Calculated properties

[r²SCAN] near-interface N dangling bond with two Si back bonds for Si3N4 on polar-oriented GaN, 1.8 Å into the amorphous Si3N4 from interface 2, the N face, (000-1), of GaN against Si3N4, total charge +1, reaction: among the atoms of N-H + H on an anion, a step that breaks N-H, N-Si and N-H and forms N-H, N-Si and N-H (remark: one path at one site in one model; a more direct path may be much lower; more than one step, with one saddle converged; only H's modes are counted; not checked against measurements): change in forward barrier height due to zero-point energy, for hydrogen = -0.154 eV, zero-point vibrational energy (ZPVE) correction to the forward barrier height, deuterium case = -0.109 eV, ΔZPE‡_rev (H) = -0.145 eV, ZPE correction to the reverse activation energy (D) = -0.102 eV, change in reaction energy due to zero-point energy, for hydrogen = -0.009 eV, zero-point energy correction to the reaction energy, with deuterium = -0.006 eV
[r²SCAN] germanium dangling bond with two Si back-bonds and one Ge back-bond near the SiO2/Si0.5Ge0.5(001) interface, Si0.5Ge0.5 relaxed, 0.9 Å into the Si0.5Ge0.5 from interface 1, total charge 0, reaction: Ge• + HF → Ge-F + H (remark: one path at one site in one model; the released atom ends up bonded, not free; the products have a lower arrangement; only H's modes are counted; not checked against measurements): change in forward barrier height due to zero-point energy, for hydrogen = -0.210 eV, zero-point vibrational energy (ZPVE) correction to the forward barrier height, deuterium case = -0.148 eV, ΔZPE‡_rev (H) = -0.102 eV, ZPE correction to the reverse activation energy (D) = -0.072 eV, change in reaction energy due to zero-point energy, for hydrogen = -0.107 eV, zero-point energy correction to the reaction energy, with deuterium = -0.076 eV
[r²SCAN] a Ge dangling bond (backed by three Si) near the interface of SiO2 on relaxed Si0.75Ge0.25(001), 0.5 Å into the Si0.75Ge0.25 from interface 2, total charge +1, reaction: Ge-H + H on an anion → bare Ge + H2 (remark: one path at one site in one model; only H's modes are counted; the same calculation in HSE06 missed its lab check): change in forward barrier height due to zero-point energy, for hydrogen = -0.109 eV, zero-point vibrational energy (ZPVE) correction to the forward barrier height, deuterium case = -0.077 eV, ΔZPE‡_rev (H) = 0.060 eV, ZPE correction to the reverse activation energy (D) = 0.043 eV, change in reaction energy due to zero-point energy, for hydrogen = -0.169 eV, zero-point energy correction to the reaction energy, with deuterium = -0.120 eV
[r²SCAN] near-interface oxygen vacancy in a-HfO2/a-SiO2, 2.0 Å into the amorphous HfO2 from interface 1, total charge +2, reaction: H in the O vacancy + H on a nearby anion → the vacancy + H2 (remark: one path at one site in one model; may include a change elsewhere in the stack; only H's modes are counted; not checked against measurements): change in forward barrier height due to zero-point energy, for hydrogen = -0.128 eV, zero-point vibrational energy (ZPVE) correction to the forward barrier height, deuterium case = -0.091 eV, ΔZPE‡_rev (H) = -0.068 eV, ZPE correction to the reverse activation energy (D) = -0.048 eV, change in reaction energy due to zero-point energy, for hydrogen = -0.061 eV, zero-point energy correction to the reaction energy, with deuterium = -0.043 eV
[r²SCAN] near-interface oxygen vacancy in a-HfO2/a-In2O3, 1.3 Å into the amorphous In2O3 from interface 1, total charge +1, reaction: H in the O vacancy → the vacancy + H on a nearby anion (remark: one path at one site in one model; the products have a lower arrangement; only H's modes are counted; not checked against measurements): change in forward barrier height due to zero-point energy, for hydrogen = -0.062 eV, zero-point vibrational energy (ZPVE) correction to the forward barrier height, deuterium case = -0.044 eV, ΔZPE‡_rev (H) = -0.176 eV, ZPE correction to the reverse activation energy (D) = -0.125 eV, change in reaction energy due to zero-point energy, for hydrogen = 0.114 eV, zero-point energy correction to the reaction energy, with deuterium = 0.081 eV
[r²SCAN+rVV10] S vacancy in the near-interface region of amorphous Al2O3 on a single MoS2 layer, 1.5 Å into the monolayer MoS2 from interface 1, total charge 0, reaction: the S vacancy + H2 → 2 H on its cations (remark: one path at one site in one model; a lower spin state wasn't relaxed; only H's modes are counted; not checked against measurements): change in forward barrier height due to zero-point energy, for hydrogen = 0.014 eV, zero-point vibrational energy (ZPVE) correction to the forward barrier height, deuterium case = 0.010 eV, ΔZPE‡_rev (H) = -0.021 eV, ZPE correction to the reverse activation energy (D) = -0.015 eV, change in reaction energy due to zero-point energy, for hydrogen = 0.036 eV, zero-point energy correction to the reaction energy, with deuterium = 0.025 eV
[r²SCAN] O monovacancy near the interface of ZnO(11-20) capped with amorphous Al2O3, 2.3 Å into the ZnO from interface 1, total charge +1, reaction: H in the O vacancy → the vacancy + H on a nearby anion (remark: one path at one site in one model; the products have a lower arrangement; only H's modes are counted; not checked against measurements): change in forward barrier height due to zero-point energy, for hydrogen = -0.035 eV, zero-point vibrational energy (ZPVE) correction to the forward barrier height, deuterium case = -0.025 eV, ΔZPE‡_rev (H) = -0.173 eV, ZPE correction to the reverse activation energy (D) = -0.122 eV, change in reaction energy due to zero-point energy, for hydrogen = 0.138 eV, zero-point energy correction to the reaction energy, with deuterium = 0.098 eV
[r²SCAN] O vacancy near the interface of a HfO2 and SiO2 bilayer on Si(001), HfO2 outermost, 0.3 Å into the Si from interface 1, the upper (001) face of Si against SiO2, total charge +1, reaction: Si-H-Si → Si-Si + H on a nearby anion (remark: one path at one site in one model; the products have a lower arrangement; only H's modes are counted; not checked against measurements): change in forward barrier height due to zero-point energy, for hydrogen = -0.039 eV, zero-point vibrational energy (ZPVE) correction to the forward barrier height, deuterium case = -0.028 eV, ΔZPE‡_rev (H) = -0.162 eV, ZPE correction to the reverse activation energy (D) = -0.115 eV, change in reaction energy due to zero-point energy, for hydrogen = 0.123 eV, zero-point energy correction to the reaction energy, with deuterium = 0.087 eV
[r²SCAN] normal O site near the interface of an amorphous HfO2 film on amorphous InGa3Zn2O8, 2.6 Å into the amorphous InGa3Zn2O8 from interface 2, total charge +1, reaction: O-H → H on another O, sought towards the channel's middle (remark: one path at one site in one model; only H's modes are counted, with one too many at the saddle; not checked against measurements): change in forward barrier height due to zero-point energy, for hydrogen = -0.101 eV, zero-point vibrational energy (ZPVE) correction to the forward barrier height, deuterium case = -0.072 eV, ΔZPE‡_rev (H) = -0.086 eV, ZPE correction to the reverse activation energy (D) = -0.061 eV, change in reaction energy due to zero-point energy, for hydrogen = -0.016 eV, zero-point energy correction to the reaction energy, with deuterium = -0.011 eV
[r²SCAN] O monovacancy close to the am-Al2O3/beta-Ga2O3(-201) heterointerface, 6.0 Å into the β-Ga2O3 from interface 1, total charge 0, reaction: the O vacancy + H2 → 2 H on its cations (remark: one path at one site in one model; only H's modes are counted, with one too many at the saddle; not checked against measurements): change in forward barrier height due to zero-point energy, for hydrogen = 0.014 eV, zero-point vibrational energy (ZPVE) correction to the forward barrier height, deuterium case = 0.010 eV, ΔZPE‡_rev (H) = -0.019 eV, ZPE correction to the reverse activation energy (D) = -0.013 eV, change in reaction energy due to zero-point energy, for hydrogen = 0.033 eV, zero-point energy correction to the reaction energy, with deuterium = 0.024 eV
[r²SCAN] V_O near the Si4O5N2/Si(001) interface, 1.9 Å into the amorphous Si4O5N2 from interface 1, total charge 0, reaction: among the atoms of Si-Si + H2O, a step that breaks Si-Si and O-H and forms Si-H and Si-H (remark: one path at one site in one model; a more direct path may be much lower; only H's modes are counted; not checked against measurements): change in forward barrier height due to zero-point energy, for hydrogen = -0.168 eV, zero-point vibrational energy (ZPVE) correction to the forward barrier height, deuterium case = -0.119 eV, ΔZPE‡_rev (H) = -0.080 eV, ZPE correction to the reverse activation energy (D) = -0.056 eV, change in reaction energy due to zero-point energy, for hydrogen = -0.089 eV, zero-point energy correction to the reaction energy, with deuterium = -0.063 eV
[r²SCAN] an O vacancy near the interface of SiO2 on the polar faces of GaN, 1.2 Å into the amorphous SiO2 from interface 1, the Ga face, (0001), of GaN against SiO2, total charge +1, reaction: H in the O vacancy → the vacancy + H on a nearby anion (remark: one path at one site in one model; the products have a lower arrangement; only H's modes are counted; not checked against measurements): change in forward barrier height due to zero-point energy, for hydrogen = -0.072 eV, zero-point vibrational energy (ZPVE) correction to the forward barrier height, deuterium case = -0.051 eV, ΔZPE‡_rev (H) = -0.176 eV, ZPE correction to the reverse activation energy (D) = -0.124 eV, change in reaction energy due to zero-point energy, for hydrogen = 0.104 eV, zero-point energy correction to the reaction energy, with deuterium = 0.074 eV
[r²SCAN] an O vacancy near the interface of amorphous Al2O3 on amorphous InGa3Zn2O8, 0.7 Å into the amorphous Al2O3 from interface 1, total charge +1, reaction: H in the O vacancy → the vacancy + H on a nearby anion (remark: one path at one site in one model; only H's modes are counted; not checked against measurements): change in forward barrier height due to zero-point energy, for hydrogen = -0.079 eV, zero-point vibrational energy (ZPVE) correction to the forward barrier height, deuterium case = -0.056 eV, ΔZPE‡_rev (H) = -0.160 eV, ZPE correction to the reverse activation energy (D) = -0.114 eV, change in reaction energy due to zero-point energy, for hydrogen = 0.082 eV, zero-point energy correction to the reaction energy, with deuterium = 0.058 eV
[r²SCAN] •Ge≡Ge3 defect near the GeO2/Ge(001) interface, 0.9 Å into the Ge from interface 1, total charge 0, reaction: Ge• + H2 → Ge-H + H (remark: one path at one site in one model; the end is hardly a minimum; only H's modes are counted; not checked against measurements): change in forward barrier height due to zero-point energy, for hydrogen = -0.141 eV, zero-point vibrational energy (ZPVE) correction to the forward barrier height, deuterium case = -0.100 eV, ΔZPE‡_rev (H) = -0.024 eV, ZPE correction to the reverse activation energy (D) = -0.017 eV, change in reaction energy due to zero-point energy, for hydrogen = -0.118 eV, zero-point energy correction to the reaction energy, with deuterium = -0.083 eV
[r²SCAN] near-interface regular Al–O bond, a-Al2O3 on a-In3GaZn2O8, 0.1 Å into the amorphous In3GaZn2O8 from interface 1, total charge 0, reaction: Al-O + H2 → Al-H + H-O (remark: one path at one site in one model; only H's modes are counted, with one too many at the saddle; not checked against measurements): change in forward barrier height due to zero-point energy, for hydrogen = 0.120 eV, zero-point vibrational energy (ZPVE) correction to the forward barrier height, deuterium case = 0.085 eV, ΔZPE‡_rev (H) = 0.003 eV, ZPE correction to the reverse activation energy (D) = 0.002 eV, change in reaction energy due to zero-point energy, for hydrogen = 0.116 eV, zero-point energy correction to the reaction energy, with deuterium = 0.082 eV
[r²SCAN] V_N near the Si2N2O/Si(001) interface, 0.4 Å into the amorphous Si2N2O from interface 1, total charge +1, reaction: among the atoms of the N vacancy + H2, a step that breaks Si-Si and H-H and forms Si-H, Si-H and Si-H (remark: one path at one site in one model; a more direct path may be much lower; the H2 is bound to the site; the start is hardly a minimum; only H's modes are counted; not checked against measurements): change in forward barrier height due to zero-point energy, for hydrogen = -0.032 eV, zero-point vibrational energy (ZPVE) correction to the forward barrier height, deuterium case = -0.022 eV, ΔZPE‡_rev (H) = -0.073 eV, ZPE correction to the reverse activation energy (D) = -0.052 eV, change in reaction energy due to zero-point energy, for hydrogen = 0.041 eV, zero-point energy correction to the reaction energy, with deuterium = 0.029 eV